Calculated properties

At the r²SCAN on r²SCAN+rVV10 geometries level, a proton bound to O at the 180° domain wall on (110) in tetragonal PbTiO3 (with a and b clamped to SrTiO3, charge +1, defect at (0.5, 0.5, 0) of the non-polar parent's cell, one defect per 91 Å² of wall) (remark: not checked against measurements) shows an energy barrier for moving the defect-free domain wall over the same wall area of 0.353 eV.
According to HSE06 on r²SCAN+rVV10 geometries, a proton bound to O at the head-to-tail 90° domain wall on (011) in polar orthorhombic (Pca21) Hf0.5Zr0.5O2 (a twin that exchanges b and c, by the operation (a,c,b), cations ordered in planes that alternate along a, charge +1, defect at (0.25, 0.75, 0.75) of the non-polar parent's cell, 3-fold O site, one defect per 75 Å² of wall, wall moving with oxygen staying in its cation tetrahedron) (remark: not checked against measurements) has an energy barrier for moving the defect-free domain wall over the same wall area of 0.041 eV.
At the LDA on r²SCAN+rVV10 geometries level, a vacancy of O at the head-to-tail 90° domain wall on (011) in polar orthorhombic (Pca21) Hf0.5Zr0.5O2 (a twin that exchanges b and c, by the operation (a,c,b), cations ordered in planes that alternate along a, charge 0, defect at (0.25, 0.75, 0.75) of the non-polar parent's cell, 3-fold O site, one defect per 75 Å² of wall, wall moving with oxygen staying in its cation tetrahedron) (remark: not checked against measurements) shows an energy barrier for moving the defect-free domain wall over the same wall area of 0.088 eV.
According to PBEsol on r²SCAN+rVV10 geometries, wurtzite AlN with Li replacing Al at the 180° domain wall on (101̄0) (the zigzag inversion boundary IDB*, charge -2, one defect per 185 Å² of wall, wall moving held flat) (remark: not checked against measurements) has an energy barrier for moving the defect-free domain wall over the same wall area of 5.594 eV.